Computed values

| crystal | symmetry | system | functional | remark | result |
|---|---|---|---|---|---|
| RhNi3Ag2 | No. 38 | - | r²SCAN+rVV10 | - | net moment 0.47 μB/atom |
| anorpiment (arsenious sulfide) | No. 2 | - | HSE06+D3(BJ) | - | mean electron mass 0.76 m_e |
| Sb8Se5STe6 | No. 8 | +3% uniaxial strain along [100] | MACE-MPA-0+D3(BJ) (machine-learned potential) | - | energy relative to the unstrained cell 2.051 meV/atom; uniaxial stress, positive in tension 0.755 GPa |
| Pd3Si4 | C2/m | +2% biaxial strain in the (001) plane, other dimensions held | PBEsol | - | density of states within about 0.2 eV of the Fermi level 0.334 states/eV per atom; mean in-plane stress, positive in tension 5.837 GPa |
| C6H4N2Se | No. 14 | at 1.5 GPa | r²SCAN+rVV10 | - | calculated band gap 3.33 eV |
| Fe4Pt3 | No. 139 | - | PBEsol | - | density of states within about 0.2 eV of the Fermi level 0.755 states/eV per atom; spin polarisation near the Fermi level -49.15 %; largest spin moment on one atom 2.864 μB |
| Au2CuP | P4/mmm | - | r2SCAN | - | density of states within about 0.2 eV of the Fermi level 0.411 states/eV per atom |
| ordered W0.5Mo0.5O3 | No. 156 | P3m1 order with 67% unlike pairs | PET-OMAD-S (machine-learned potential) | - | volume 14.0 Å³/atom |
| W2Mo2Se3Te5 | Cm | at 2 GPa | r²SCAN+rVV10 | - | hole mass (harmonic mean over directions) 1.103 m_e |
| C4H8N2O2Se | No. 2 | -0.5% biaxial strain in the (010) plane | HSE06+D3 | - | longest distance from Se to its first shell of neighbours 1.931 Å; strain normal to the (010) plane 0.787 % |
| Pb2SnS3 | No. 59 | - | r2SCAN | - | energy relative to the Immm structure -6.75 meV/atom |
| CoPdSn2 | No. 164 | - | WC | - | density of states within about 0.2 eV of the Fermi level 0.579 states/eV per atom; mean Fermi velocity 6.153 10⁵ m/s |
| Y2Co2CIn2 | No. 12 | - | PET-OMat-S (machine-learned potential) | - | energy of formation -0.33 eV/atom |
| BaCuTeF | No. 129 | - | r²SCAN+D3(BJ) | - | mean electron mass 0.33 m_e |
| CuAl2AsSe2 | No. 119 | - | PBEsol | - | calculated smallest direct gap 0.680 eV |
| AuBiTe | No. 15 | - | optB88-vdW | doubtful: the gap is so narrow that the bands may be inverted | hole mass (harmonic mean over directions) 0.312 m_e |
| NiVF6 | No. 148 | - | CHGNet 0.3.0 (machine-learned potential) | not the ground state | elastic constant C44 13.34 GPa; Poisson's ratio (Hill average) 0.276; longitudinal speed of sound in a polycrystal 3.134 km/s; transverse speed of sound in a polycrystal 1.743 km/s; elastic Debye temperature 247.1 K |
| MgCrF5 | No. 15 | spins parallel | WC | - | net moment 0.43 μB/atom |
| Zn2LaBiO6 | No. 148 | - | PBEsol | - | mean electron mass 0.46 m_e |
| InMnVBr6 | No. 149 | - | mBEEF | - | density of states within about 0.2 eV of the Fermi level 0.475 states/eV per atom; spin polarisation near the Fermi level 96.47 %; largest spin moment on one atom 4.507 μB |
| Cu2Al5 | No. 166 | - | r2SCAN | - | density of states within about 0.2 eV of the Fermi level 0.318 states/eV per atom |
| HCl | Pnma | at 3 GPa | HSE06+D3 | - | calculated smallest direct gap 7.405 eV; hole mass (harmonic mean over directions) 1.193 m_e |
| Co5Ir | No. 123 | - | LDA | doubtful: it includes the strain energy of another functional's geometry | energy of formation 0.12 eV/atom |
| Cd7MgS6Se2 | No. 156 | - | r2SCAN | - | mean electron mass 0.16 m_e |
| BaCaCuZn4Ge3 | No. 115 | -3% biaxial strain in the (001) plane | PBEsol | - | volume 18.6 Å³/atom |
| CuSnBiSb | Pm | - | PBEsol | - | volume 30.2 Å³/atom |
| sodium metathioantimonite (NaSbS2) | No. 123 | - | r2SCAN | - | energy of formation -0.68 eV/atom |
| Zr6CSn | R-3 | - | SevenNet-0 (machine-learned potential) | - | volume 21.1 Å³/atom |
| BaAg2SnSe2Te2 | No. 42 | - | PBEsol | - | volume 29.8 Å³/atom |
| V3B4 | Immm | +3% uniaxial strain along [001], other dimensions held | r²SCAN+rVV10 | - | density of states within about 0.2 eV of the Fermi level 0.404 states/eV per atom |
| Mo2VSi2 | No. 127 | - | SCAN+rVV10 | - | density of states within about 0.2 eV of the Fermi level 0.688 states/eV per atom |
| Hf3Ru2Ni | No. 139 | I4/mmm order with 67% unlike pairs | r2SCAN | - | density 13.29 g/cm³; mean distance to the nearest neighbour 2.779 Å; lattice constant a 4.538 Å; lattice constant c 19.32 Å |